Simulation summary

Task: estimate the DFT-r2SCAN result for TiMnRuIr (F-43m).
Answer: per-atom electron population of the occupied Ir(5d) states 8.0 and Ir 5d-band center vs. E_F (occupied states) -3.35 eV

Q: What does DFT-r2SCAN give for MgRuGa (Amm2)?
A: The per-atom electron population of the occupied Ru(4d) states is 7.8, the Ru 4d-band center vs. E_F (occupied states) is -2.05 eV, the per-atom electron population of the occupied Ga(4s) states is 1.2, the Ga 4s-band center vs. E_F (occupied states) is -7.25 eV, the per-atom electron population of the occupied Ga(4p) states is 2.5 and the Ga 4p-band center vs. E_F (occupied states) is -3.55 eV.

Q: What does DFT-r2SCAN give for SnCu2Y5 (I4/mcm, tetragonal)?
A: The per-atom electron population of the occupied Sn(5p) states is 3.3 and the Sn 5p-band center vs. E_F (occupied states) is -2.10 eV.

Q: What does r²SCAN+rVV10 give for C14H13N3 (P-1, triclinic)?
A: The per-atom electron population of the occupied C(2p) states is 2.8, the band center ε_2p − E_VBM of occupied C states is -5.22 eV, the per-atom electron population of the occupied H(1s) states is 0.7, the band center ε_1s − E_VBM of occupied H states is -5.87 eV, the per-atom electron population of the occupied N(2p) states is 3.6 and the band center ε_2p − E_VBM of occupied N states is -4.65 eV.